{"formula": "diamond cubic Si", "sg": "Fd-3m", "case": "S on Si's site next to a vacancy of Si, charge -1, spin 1/2, about Cs symmetry, nucleus: Si with 4 Si at 2.36 to 2.38 Å, 6.24 Å from the atom with the most spin, mean of 2 alike", "xc": "HSE06", "remark": "sensitive to the k-mesh", "net spin on the atom (in its Voronoi cell) [electrons]": 0.016, "net s spin on the atom (in its PAW sphere) [electrons]": 0.002, "net p spin on the atom (in its PAW sphere) [electrons]": 0.006, "net d spin on the atom (in its PAW sphere) [electrons]": 0.001}